Computed values

## InGaZnO4 in the amorphous state, O atom (bonded to 3 Ga; 3.94 Å from the defect) at an O vacancy (charge +2; the missing O was bonded to 3 In and 1 Ga; nearest metals In at 2.2 Å, Ga at 2.2 Å, In at 2.4 Å, In at 2.9 Å and Zn at 3.5 Å)
LAK on r2SCAN geometries results
remark: such values missed their lab check; a learned potential made the glass
C_Q(¹⁷O): 6.42 MHz